Simulation summary

o-Hf0.5Zr0.5O2(100)/a-SiO2 heterostructure, O vacancy with added Cl (charge -1; 0.6 Å into the orthorhombic Hf0.5Zr0.5O2 from the interface; nearest its centre are Cl at 0.0 Å, Zr at 2.4 Å and Hf at 2.5 Å) in a stack / PBEsol on HSE06 geometries (remark: atoms' shifts narrowly missed their lab check; one small model of the interface; the alloy is an ordered stand-in) / initial-state contribution to the defect-induced O 1s binding-energy shift of an atom 3.1 Å from the defect's center: -0.13 eV / initial-state contribution to the defect-induced Zr 3d binding-energy shift of an atom 3.2 Å from the defect's center: -0.16 eV
Mo(110)/m-HfO2(010)/Mo(110) MIM structure with 5.6 added oxygen atoms per nm², O vacancy (4.4 Å into the monoclinic HfO2(010) from the electrode's outer plane; nearest its centre are Hf at 2.1 Å, Hf at 2.1 Å and Hf at 2.2 Å) in a stack / PBEsol on r²SCAN geometries (remark: atoms' shifts narrowly missed their lab check; one small model of the interface) / initial-state contribution to the defect-induced O 1s binding-energy shift of an atom 3.7 Å from the defect's center: 0.00 eV